Computed values

- Mo<sub>4</sub>S<sub>3</sub>Te<sub>5</sub> (Pm, #6): r²SCAN+rVV10 DOS within ~0.4 eV of E<sub>F</sub> 0.324 states/eV per atom
- Ti<sub>6</sub>SeS<sub>5</sub> (P-6m2, #187): DFT (PBE) DOS within ~0.4 eV of E<sub>F</sub> 0.575 states/eV per atom
- gold (Cmcm, #63), substitutional Ag dopant (AgAu), +0.8% equibiaxial strain parallel to (11-20), Ag doping level 6.25%: DFT (PBE) (remark: doubtful: the k-mesh, or the interpolation on it, may be too coarse) DOS within ~0.4 eV of E<sub>F</sub> 0.315 states/eV per atom
- manganese(II) phosphide (C2/m, #12), neutral missing P atom (VP) (7-fold site), cell size N<sub>atoms</sub> = 30: DFT (PBE) DOS within ~0.4 eV of E<sub>F</sub> 0.894 states/eV per atom, spin polarization ratio near the Fermi energy -9.12 %, total magnetic moment per cell 30.65 μ_B, highest spin moment of any atom 3.010 μ_B